DFT results

AcBrS (R-3m) was studied in r2SCAN, where its net magnetic moment equals 0.00 μB per atom.
Within r2SCAN+rVV10, ClLuO (R-3m) is found to have a net magnetic moment of 0.00 μB per atom.
Within HSE06+D3, BIO3Pb2 (P321) is found to have a net magnetic moment of 0.00 μB per atom.
MoNaO4Rb (I-4) was studied in r2SCAN, where its net magnetic moment equals 0.00 μB per atom.
GdPt2Sn (P6_3/mmc) was studied in r2SCAN (remark: the magnetic order is undecided), where its net magnetic moment equals 1.80 μB per atom.
Mg2Ru2U (I4/mmm) was studied in r2SCAN, where its net magnetic moment equals 0.00 μB per atom.
Within optB88-vdW, HfTe2 (P6_3mc) is found to have a net magnetic moment of 0.00 μB per atom.
Within r2SCAN, Cl16F16K7LiSc8 (C2) is found to have a net magnetic moment of 0.00 μB per atom.
Within r2SCAN+D4, 1T-GeI2 is found to have a net magnetic moment of 0.00 μB per atom.
Within r2SCAN+rVV10, I4PdSi (I-4) is found to have a net magnetic moment of 0.00 μB per atom.
Cd4SiTe6 (Cc) was studied in r2SCAN+rVV10, where its net magnetic moment equals 0.00 μB per atom.
Within r2SCAN, BaNiO9Si3 (P-6c2) is found to have a net magnetic moment of 0.00 μB per atom.
AsBaNi (P2_1/c) was studied in r2SCAN, where its net magnetic moment equals 0.00 μB per atom.
Within r2SCAN, Ni6SnTe2 (I4mm) (remark: the magnetic order is undecided) is found to have a net magnetic moment of 0.02 μB per atom.
Mg2Ni2Si (Immm) was studied in r2SCAN, where its net magnetic moment equals 0.00 μB per atom.
Within r2SCAN, Cr2Ga4Hf (I4/mmm) is found to have a net magnetic moment of 0.00 μB per atom.
F5GaZn (C2/c) was studied in r2SCAN, where its net magnetic moment equals 0.00 μB per atom.
Within r2SCAN+rVV10, GeS2 (P42/nmc) is found to have a net magnetic moment of 0.00 μB per atom.
Within r2SCAN, scheelite-type AgTcO4 (I41/a) is found to have a net magnetic moment of 0.00 μB per atom.
Within r2SCAN, Li2O4S (Fddd) is found to have a net magnetic moment of 0.00 μB per atom.
CeZrOs4 (P-3m1) was studied in PBE, where its net magnetic moment equals 0.00 μB per atom.
Within r2SCAN+rVV10, Cs2SrF4 (I4/mmm) is found to have a net magnetic moment of 0.00 μB per atom.
beta-O2Sb (C2/c) was studied in r2SCAN, where its net magnetic moment equals 0.00 μB per atom.
Within vdW-DF-cx, FHSc (R-3m) is found to have a net magnetic moment of 0.00 μB per atom.
BaMo4P3 (P4/mmm) was studied in PBE, where its net magnetic moment equals 0.00 μB per atom.
Within r2SCAN, BrLaS (P2_1/c) is found to have a net magnetic moment of 0.00 μB per atom.
Within r2SCAN+rVV10, As2CsRu2 (I4/mmm) is found to have a net magnetic moment of 0.00 μB per atom.
Within r2SCAN+rVV10, ClIn (Fm-3m) is found to have a net magnetic moment of 0.00 μB per atom.
LiO4RbW (I-4) was studied in r2SCAN, where its net magnetic moment equals 0.00 μB per atom.
Within r2SCAN, MoN2 (P63/mmc) is found to have a net magnetic moment of 0.00 μB per atom.
Within r2SCAN, Ca2AcPtGe2 (Pnma) is found to have a net magnetic moment of 0.00 μB per atom.
Within r2SCAN+rVV10, ZrP (Fm-3m) is found to have a net magnetic moment of 0.00 μB per atom.